1. AgIn2SbS2 (space group I-4m2): TASK calculated smallest direct gap 0.366 eV
2. B2Al4P5As (space group P3m1): B3PW91 calculated smallest direct gap 1.867 eV
3. wurtsalt ZnZrN2: HSE06 calculated smallest direct gap 3.856 eV
4. tetragonal SrCuTeF (space group P4/nmm, tetragonal), -2.4% uniaxial strain along [100]: HSE06 calculated smallest direct gap 2.486 eV
5. 2H-tungsten disulfide (space group P6_3/mmc, hexagonal), +1.5% biaxial strain in the (0001) plane: HSE06+D3(BJ) calculated smallest direct gap 2.026 eV; vs lab value: unstrained WS2 (P63/mmc): smallest direct gap = 1.98 eV (300 K, A exciton transition energy, exciton binding not added)
6. orthorhombic CdHg3STe3 (space group Amm2, orthorhombic), +1.6% biaxial strain in the (001) plane, other dimensions held: HISS calculated smallest direct gap 0.428 eV, E_strained − E_unstrained 5.354 meV atom⁻¹, average in-plane normal stress (+ tensile, − compressive) 1.618 GPa
7. monoclinic Pb4Cd2S3Se3 (space group C2/m, monoclinic), +2.25% uniaxial strain along [010]: evGW0@r2SCAN calculated smallest direct gap 1.038 eV
8. monoclinic gallium telluride (space group C2/m, monoclinic), +4.5% uniaxial strain along [010], other dimensions held: HSEsol calculated smallest direct gap 1.292 eV; vs lab value: unstrained GaTe (layered, C2/m): band gap = 1.8 eV (0 K)
9. BeCdGe2As4 (space group I-4): AK13 calculated smallest direct gap 0.977 eV
10. Mg2Si (space group Fm-3m), -1% uniaxial strain along [111]: vdW-DF3-opt2 calculated smallest direct gap 1.863 eV; vs lab value: unstrained Mg2Si (Fm-3m): smallest direct gap = 2.17 eV
11. triclinic Ba3As2P4N8O6 (space group P-1, triclinic), +2.4% uniaxial strain along [001], other dimensions held: HSE06 calculated smallest direct gap 5.223 eV, E_strained − E_unstrained 4.747 meV atom⁻¹, uniaxial stress σ (positive in tension) 4.481 GPa
12. trigonal MgCd2S2Te (space group P3m1, trigonal), at 6 GPa: HSE06 calculated smallest direct gap 1.039 eV
13. tetragonal Cs4RbCuO2Te (space group P4/mmm, tetragonal): r2SCAN+D3(BJ) calculated smallest direct gap 0.973 eV
14. orthorhombic InCl (indium(I) chloride) (space group Cmcm, orthorhombic), +1.5% biaxial strain in the (001) plane: LMBJ calculated smallest direct gap 1.824 eV
15. hexagonal KIBr2 (space group P6_3/mmc, hexagonal): r²SCAN calculated smallest direct gap 2.062 eV
16. orthorhombic SrYAgTe3 (space group Cmcm, orthorhombic): HSE06 calculated smallest direct gap 1.706 eV
17. chalcopyrite CuBTe2: HSE06 calculated smallest direct gap 1.869 eV
18. trigonal As2O3 (arsenic trioxide) (space group P31c, trigonal), at 10 GPa: r2SCAN+D3(BJ) calculated smallest direct gap 2.734 eV; vs lab value: As2O3 (monoclinic, P21/c) at ambient pressure: band gap = 4.0 eV
19. orthorhombic ZrGeO4 (zirconium germanate) (space group Cmmm, orthorhombic), -0.75% uniaxial strain along [100]: HSE06 calculated smallest direct gap 3.113 eV
20. rhombohedral RbRhS2 (space group R-3m, rhombohedral), on the lattice of KRhS2: MS2 calculated smallest direct gap 1.820 eV
21. tetragonal GeS2 (germanium disulfide) (space group I-42d, tetragonal), -1.2% uniaxial strain along [110]: vdW-DF-cx calculated smallest direct gap 2.719 eV
22. ilmenite-type lithium niobate, +3% shear strain between [1-100] and [11-20]: HISS calculated smallest direct gap 6.359 eV, E_strained − E_unstrained 1.903 meV atom⁻¹, shearing stress (τ) 1.830 GPa; vs lab value: unstrained LiNbO3 (R3c): smallest direct gap = 4.3 eV (single crystal, 298 K, direct transition)
23. InGaSe2 (space group Cm): rev-vdW-DF2 calculated smallest direct gap 1.010 eV
24. LuYO3 (space group P21/m): r2SCAN+D3(BJ) calculated smallest direct gap 2.625 eV